When ordered BaMg<sub>1.5</sub>Zn<sub>0.5</sub> [R-3m] is calculated with r2SCAN, the λ<sub>dip</sub> (reflectance) is 440 nm and the reflectance at the dip is 49 %.